Simulation summary

formula; symmetry; case; method; result
LiPt4Au2Cd; No. 47; under biaxial strain of -1.2% in the (001) plane; LDA; "average DOS within approximately ±0.2 eV of the Fermi level 0.500 states/eV per atom; strain energy 3.567 meV atom⁻¹; ⟨σ∥⟩ (tension positive) -2.798 GPa"
1T-titanium(IV) selenide; No. 164; -; r2SCAN; "average DOS within approximately ±0.2 eV of the Fermi level 0.242 states/eV per atom; ⟨vF⟩ 3.955 10⁵ m/s"